Simulation summary

1. •Si≡O_3 centre near the polar-face 4H-SiC/SiO2 interface, 4.6 Å into the amorphous SiO2 from interface 1, the Si face, (0001), of 4H-SiC against SiO2, total charge 0, reaction: Si-H → bare Si + H on a nearby anion: HSE06 + transition-state theory with a kT/h prefactor (remark: one path at one site in one model; this method missed its lab check) log10 of the zero-point-corrected forward rate per second (at 125 °C) -32.8, log10 of the zero-point-corrected forward rate per second (at 400 °C) -13.9, log10 of the zero-point-corrected reverse rate per second (at 125 °C) -3.2, log10 of the zero-point-corrected reverse rate per second (at 400 °C) 3.6